DFT results

* Fe4PtPd (F-43m), Au substituting for Fe, 25% Au: MS1 density of electronic states g(E) within roughly 0.4 eV on either side of the Fermi level 0.535 states/eV per atom, spin polarization near the Fermi level -40.62 %, cell spin magnetic moment 9.171 μ_B, highest spin magnetic moment among all atomic sites 2.895 μ_B
* SrRh4P3 (P4/mmm), sulfur on the phosphorus site (4-fold site), on 1 of 12 sublattice sites: DFT-HSE06 substitution energy 0.48 eV
* In2AlAs3 (P21): r2SCAN-L calculated maximum gap around the Fermi energy 0.660 eV, calculated energy gap between occupied and unoccupied states 0.660 eV
* Ag3NO3Se (R3c), bromine on the selenium site, on 1 of 4 sublattice sites: PBEsol+D3(BJ) calculated maximum gap around the Fermi energy 0.606 eV, calculated energy gap between occupied and unoccupied states 0.000 eV
* NaLi2InF6 (R3), neutral lithium antisite on the sodium site, 40-atom supercell: DFT-HSE06 calculated maximum gap around the Fermi energy 7.620 eV, calculated energy gap between occupied and unoccupied states 7.620 eV
* Nb6PtAl (Pm-3), tin on the aluminum site, on 1 of 4 sublattice sites: OFR2 density of electronic states g(E) within roughly 0.4 eV on either side of the Fermi level 1.149 states/eV per atom
* RbPt2Se3 (R-3m), neutral Se vacancy, 24-atom cell, from the pure elements: DFT-HSE06 (remark: doubtful: it includes the strain energy of another functional's geometry) ΔEf 3.00 eV
* (001) Ba3AuAg3 surface (C2/m), slab thickness = 15.9 Å: DFT-PBEsol density of electronic states g(E) within roughly 0.2 eV on either side of the Fermi level 0.598 states/eV per atom
* La2ScRh4Ge3 (C222): optB88-vdW density of electronic states g(E) within roughly 0.4 eV on either side of the Fermi level 0.628 states/eV per atom
* (11-20) Ca3N2 surface (P-3m1), slab thickness = 11.5 Å: PBEsol+D3(BJ) EA 2.11 eV
* ZrSnPt3Se10 (P3m1), neutral platinum vacancy (site 2 of 3), 45-atom cell, μi = μi(pure element): r2SCAN+D3(BJ) ΔEf 4.08 eV
* (100) Na2CdGeO4 surface (I-4), slab thickness = 5.1 Å: DFT-r2SCAN calculated energy gap 2.43 eV
* PdNi5 (P-62m), (10-10) surface, 7.5 Å film: MEAM (force field) surface formation energy 1.89 J m⁻²
* Li2PbSnS2Se2 (C2), antimony on the sulfur site, on 1 of 8 sublattice sites: DFT-PBEsol cell spin magnetic moment 1 μ_B, highest spin magnetic moment among all atomic sites 0.315 μ_B
* (11-20) Lu2O2Se surface (P63/mmc), slab thickness = 7.4 Å: DFT-HSE06 surface formation energy 1.03 J m⁻²
* CoPdNi2 (P4/mmm): PET-OMat-S (machine-learned potential) modulus of rigidity (Hill average) 83.02 GPa, polycrystalline Young's modulus (Hill) 217.2 GPa, single-crystal elastic constant C11 333.6 GPa, single-crystal elastic constant C12 84.39 GPa, single-crystal elastic constant C13 152.4 GPa, single-crystal elastic constant C33 253.9 GPa
* (10-10) CuPtF6 surface (R-3), slab thickness = 7.2 Å: DFT-PBEsol density of electronic states g(E) within roughly 0.2 eV on either side of the Fermi level 0.570 states/eV per atom, spin polarization near the Fermi level -77.66 %, highest spin magnetic moment among all atomic sites 0.825 μ_B
* Sc3Au2CuZn3 (P31m), neutral Sc-on-Au antisite, 27-atom cell, from the pure elements: BEEF-vdW (remark: doubtful: it includes the strain energy of another functional's geometry) ΔEf 2.67 eV
* RuSnPb (Ima2): DFT-r2SCAN average volume per atom 20.7 Å^3/atom
* TaPt4 (C2/m), neutral N interstitial, 30-atom cell: DFT-HSE06 density of electronic states g(E) within roughly 0.4 eV on either side of the Fermi level 0.606 states/eV per atom
* (11-20) YSc2S3 surface (P-3m1), slab thickness = 7.4 Å: DFT-r2SCAN density of electronic states g(E) within roughly 0.2 eV on either side of the Fermi level 0.529 states/eV per atom
* InAl3As3Sb (R3m): WC me* 0.07 m_0
* W2Mo3Se10 (Cm), 2D sheet, 1-layer slab: r2SCAN+D3(BJ) E_f -0.61 eV per atom
* In7AlP8 (Fmm2), neutral lithium interstitial, 32-atom cell, μi = μi(pure element): DFT-HSE06 (remark: doubtful: it includes the strain energy of another functional's geometry) ΔEf 0.55 eV